First-principles data

Crystal	Space group	Case	Theory	Remark	Result
AlH(CH3)Cl* → AlH(CH3)* + Cl* on Al/Co-terminated CoAl(110)	-	-	r2SCAN+rVV10//rev-vdW-DF2	the same calculation in rev-vdW-DF2 missed its lab check; the slab's lower magnetic state isn't used; the top lies below the separated reactants or products	activation barrier from the adsorbed reactant -0.01 eV; energy of the transition state relative to the gas-phase reactant -3.05 eV
the gas-phase dissociation Zr(tBu)Cl3 → Zr(tBu)Cl2 + Cl	-	-	PBE0-D3(BJ)//ωB97X-D3(BJ)	not checked against measurements	bond dissociation energy at 0 K 5.01 eV
Ti adatom on a freestanding h-BN monolayer	-	-	HSE06	such sites, shapes and spins missed their lab check	net spin moment (charge 0) 4 μB; distance from the Ti atom to its nearest neighbour, N (charge 0) 2.48 Å; Bader charge of the Ti atom (charge 0) 0.34 e; net spin moment (charge -1) 3 μB; distance from the Ti atom to its nearest neighbour, B (charge -1) 2.56 Å; Bader charge of the Ti atom (charge -1) -0.09 e
gas-phase reaction ZrBr4 + H2S → ZrBr3(SH) + HBr	-	-	PBE0-D3(BJ)	-	magnitude of the transition state's imaginary frequency 84 cm-1; S-H distance in the transition state (breaking bond) 1.937 Å; Zr-Br distance in the transition state (breaking bond) 3.059 Å; Br-H distance in the transition state (forming bond) 1.524 Å; Zr-S distance in the transition state (forming bond) 2.525 Å
elementary step SiFCH3* + * → CH3* + SiF* on Ir(111)	-	-	rev-vdW-DF2	not checked against measurements	reaction energy (each species adsorbed separately) -0.16 eV
beta-Si3N4	P63/m	C on Si's site	r2SCAN with HSE06 band edges	a charge may not be stable; the host's gap may be too narrow	transition level above valence band (0/-1) 4.23 eV; transition level below conduction band (0/-1) 1.54 eV; transition level above valence band (-1/-2) 4.37 eV; transition level below conduction band (-1/-2) 1.40 eV
host Si-O bond close to the interface of an amorphous HfO2 film on amorphous SiO2	-	1.3 Å into the amorphous SiO2 from interface 1, total charge 0, reaction: Si-O + H2O → Si-OH + H-O	RPBE	one path at one site in one model; not checked against measurements	energy of the initial state relative to the neutral site alone and H2O in the gas 0.37 eV; energy of the transition state relative to the neutral site alone and H2O in the gas 4.01 eV; energy of the final state relative to the neutral site alone and H2O in the gas 2.86 eV
bare, unpassivated (0001) surface of the α polymorph of Al2O3	-	Hf atom (in Cl2Hf; bonded to 2 Cl, and to 4 O of the surface) of the adsorbed product of the step HfCl3* → HfCl2* + Cl* (earlier: HfCl4 dissociates at its bond to Cl), 0.73 nm⁻² coverage	r2SCAN ΔSCF on r2SCAN+rVV10 geometries	not checked against measurements; the product may have lower forms; less sure for a transition metal in a compound	core-level Hf 4f7/2 binding-energy shift (relative to Hf bonded to 4 Cl in gaseous HfCl4) -1.71 eV; initial-state part of the Hf 4f7/2 shift (relative to Hf bonded to 4 Cl in gaseous HfCl4) -0.87 eV; final-state (screening) part of the Hf 4f7/2 shift (relative to Hf bonded to 4 Cl in gaseous HfCl4) -0.84 eV
an isolated pair of neutral Cs and Hf atoms	-	lowest electronic state found, spin-unrestricted	scalar-relativistic r2SCAN	-	net number of unpaired spins (0.4 Å apart) 1; net number of unpaired spins (0.45 Å apart) 1; net number of unpaired spins (0.6 Å apart) 1; net number of unpaired spins (0.7 Å apart) 1; net number of unpaired spins (0.8 Å apart) 1; net number of unpaired spins (0.9 Å apart) 1
the gas-phase ion-pair formation e⁻ + ZrCp2 → ZrCp⁺ + Cp⁻ + e⁻	-	-	ωB97M-V//ωB97X-D3(BJ)	not checked against measurements	thermochemical threshold energy at 0 K 8.49 eV
BAs	F-43m	in shear on (111) along [-1-12], other stresses relaxed	RPBE	the same calculation in r2SCAN missed its lab check	ideal shear strength (first peak of the true stress) 26.2 GPa
MoHCp adsorbed on Mo/N-terminated β-Mo2N(001)	-	-	optB88-vdW//rev-vdW-DF2	the same calculation in rev-vdW-DF2 missed its lab check	formation energy (against Mo(s), CH4(g) and H2(g)) 4.30 eV
gaseous CoCp(NH3)⁻	-	quartet, in loosely held pieces, anion of: ammine(cyclopentadienyl)cobalt	ωB97X-D3(BJ)	a structure keeps a stray imaginary mode; the ion is at best metastable	Hirshfeld charge on the Co atom -0.38 e; Hirshfeld spin population on the Co atom 2.84
amorphous InGaZnO4 (cooled at 3 K/ps)	-	O atom (bonded to 1 Ga and 3 Zn; 2.69 Å from the defect) at an O vacancy holding two H (charge 0; as two H on metals; the missing O was bonded to 2 In and 1 Zn; nearest metals In at 2.0 Å, In at 2.1 Å, Zn at 2.2 Å, Ga at 2.9 Å and Zn at 3.3 Å)	LAK on r2SCAN geometries	such values missed their lab check; a learned potential made the glass	quadrupole coupling C_Q of ¹⁷O 2.55 MHz
the gas-phase oxidative addition Rh(C2H4)2(acac) + HCl → RhH(C2H4)2(acac)Cl	-	acac: acetylacetonate	ωB97M-V//ωB97X-D3(BJ)	-	Eckart tunneling factor at the highest transition state (100 °C) 1.4; Eckart tunneling factor at the highest transition state (200 °C) 1.2; Eckart tunneling factor at the highest transition state (300 °C) 1.1; Eckart tunneling factor at the highest transition state (400 °C) 1.1
bare Ru(0001)	-	tetrakis(dimethylamido)hafnium adsorbed on a full inhibitor layer of 1,2,4-triazole (bound by triazole → C2H3N3*; 3.8 per nm²), less one molecule per cell,, 1.57 nm² cell, gas at 10 Pa	transition-state theory on optB88-vdW//r2SCAN+rVV10	not checked against measurements; it binds more strongly between the inhibitors; with estimated vibrations	log10 of the equilibrium fractional coverage by the intact molecule, ignoring reactions (250 °C) -5.0
amorphous 2:2:1 indium-gallium-zinc oxide	-	In atom (bonded to 5 O at 2.00 to 2.29 Å), pristine structure from quench run 7	r2SCAN with semicore states	such values missed their lab check, which had only other elements; a learned potential made the glass	quadrupole coupling C_Q of ¹¹⁵In -422 MHz
surface reaction CH3CH(CH3)NC(CH3)NC(CH3)CH3(ads) + O(ads) → CH3CH(CH3)NC(CH3)NC(CH2)CH3(ads) + OH(ads) on Cu(111)	-	-	optB88-vdW//rev-vdW-DF2	the same calculation in rev-vdW-DF2 missed its lab check	activation barrier from the separately adsorbed reactants 0.06 eV
gas-phase silylation Ti(N(CH3)2)3Cp + SiH4 → Ti(N(CH3)2)2(SiH3)Cp + HN(CH3)2	-	-	r2SCAN-D4//ωB97X-D3(BJ)	not checked against measurements	activation enthalpy at 298 K (from separated reactants, singlet path) 114.9 kJ/mol
decomposition of surface-bound (CH3)2NNH2 to surface-bound CH3N(CH2)NH2 and hydrogen adatom on Mo(110)	-	-	harmonic transition-state theory on RPBE//rev-vdW-DF2	-	log10 of the forward rate constant in s⁻¹ (200 °C) 7.3; log10 of the forward rate constant in s⁻¹ (300 °C) 8.2; log10 of the forward rate constant in s⁻¹ (400 °C) 8.9; log10 of the backward rate constant in s⁻¹ (300 °C, per site at unit coverages) 2.2; log10 of the reaction probability per collision from the gas (300 °C) -5.0
gas-phase dissociative electron attachment e⁻ + AlHMe2 → AlMe2⁻ + H	-	-	PBE0-D3(BJ)//ωB97X-D3(BJ)	not checked against measurements	thermochemical threshold energy at 0 K 2.63 eV
amorphous Ga-Zn oxide (Ga:Zn = 1:2)	-	O atom (bonded to 2 Ga and 1 Zn at 1.87 to 2.03 Å), defect-free, quenched sample 1	LAK on r2SCAN geometries	such values missed their lab check; a learned potential made the glass	quadrupole coupling C_Q of ¹⁷O -4.05 MHz
OH-terminated α-cristobalite SiO2(101) bearing 4.9 single Si–OH groups per square nanometer	-	C atom (in C4H9AlO; bonded to H, O and 2 C) of the adsorbed product of the step O-AlMe(OiPr)* + H → O-Al(OiPr)(CH2)* + H2 (earlier: AlMe2(OiPr) monomer binds at O-H and loses Me as CH4), 0.61 nm⁻² coverage	HSE06 ΔSCF on r2SCAN+rVV10 geometries	its lab check passed, but had no case like this; the product may have lower forms	core-level C 1s binding energy (from the vacuum level of the adsorbate-free surface, calibrated to one measured line) 291.81 eV
post-reactive complex in the gas-phase abstraction reaction of MoO2Br2 with SiCl3 to give MoO2Br and SiBrCl3	-	spin doublet	ωB97X-D3(BJ)	-	Mo-Br distance (bond that the reaction breaks) 2.62 Å; Mo-Br Mayer bond order (bond that the reaction breaks) 0.48; Si-Br distance (bond that the reaction forms) 2.26 Å; Si-Br Mayer bond order (bond that the reaction forms) 0.97
wurtzite AlN with Zn on 8.33% of the cation sites and Si on 8.33% of the cation sites	-	(0001) film at +3% biaxial strain, one quasi-random Al40Zn4Si4N48 cell, single domain	LDA	not checked against measurements	elastic constant C11 334 GPa; elastic constant C12 101 GPa; elastic constant C13 110 GPa; elastic constant C33 279 GPa; elastic constant C44 119 GPa
the reaction CH3NH* → CH3* + NH* on Al/Rh-terminated RhAl(110)	-	-	RPBE//rev-vdW-DF2	not checked against measurements	reaction energy (each species adsorbed separately) 0.05 eV
diamond cubic Si	Fd-3m	F on Si's site, charge +1, F relaxed off the site	r²SCAN	-	displacement of F from the lattice site 0.91 Å
monoclinic hafnium oxide	No. 14	Ru interstitial defect, charge-state-specific ground-state geometry	DD-r2SCAN	the spin is unsure; not checked against measurements	transition level above valence band (+2/+1) 3.19 eV; pressure coefficient of the transition level's height above the valence band (+2/+1) 1 meV/GPa; pressure coefficient of the transition level's depth below the conduction band (+2/+1) 7 meV/GPa
amorphous 3:1:1 indium-gallium-zinc oxide	-	In atom (bonded to 6 O; 3.23 Å from the defect) at interstitial H (charge -1; as H on metal; nearest metals In at 1.9 Å, In at 2.0 Å, In at 2.7 Å, Zn at 2.9 Å and In at 3.2 Å)	LAK on r2SCAN geometries	such values missed their lab check, which had only other elements; a learned potential made the glass; usually not the lowest form at this charge; includes a lasting rearrangement of the glass	quadrupole coupling C_Q of ¹¹⁵In 324 MHz
adsorbate-free Al (111) facet	-	Cl atom (bonded to Ti, and to Al of the surface; one of 2 alike) of intact adsorbed TiCl4, 0.91 nm⁻² coverage	PBEsol ΔSCF on r2SCAN+rVV10 geometries	not checked against measurements	core-level Cl 2p3/2 binding-energy shift (relative to Cl bonded to Ti in gaseous TiCl4, after adding the adsorbate-free surface's work function) -3.04 eV
cobalt–cadmium neutral-atom pair in isolation	-	most stable electronic state found, E = 0 for the dissociated atoms	scalar-relativistic LDA	not checked against measurements	interaction energy (0.3 Å apart) 8200.5 eV; interaction energy (0.35 Å apart) 5516.1 eV; interaction energy (0.4 Å apart) 3833.8 eV; interaction energy (0.45 Å apart) 2758.9 eV; interaction energy (0.5 Å apart) 2014.3 eV; interaction energy (0.6 Å apart) 1057.0 eV
magnesium aluminate spinel	No. 227	substitutional B on the Mg site	HSE06	a lower state may be missing; a charge may not be stable; this method missed its lab check on levels	zero phonon line (hole capture at charge 0) 6.77 eV; relaxation energy (hole capture at charge 0) 2.65 eV; mean phonon energy (hole capture at charge 0) 90 meV; lower bound on the Huang Rhys factor (hole capture at charge 0) 29.5; classical barrier to nonradiative capture (hole capture at charge 0) 1.60 eV; emission peak if radiative (hole capture at charge 0) 4.12 eV